At the r²SCAN+rVV10 level, a neutral Sn atom on Si's site in clean Si(001)-2×1, strained by −1.5% in its plane (2.29 nm² cell) shows a mean length of the Sn atom's bonds to the host (in the sixth atomic layer) of 2.52 Å and a mean length of the Sn atom's bonds to the host (in the ninth atomic layer) of 2.51 Å.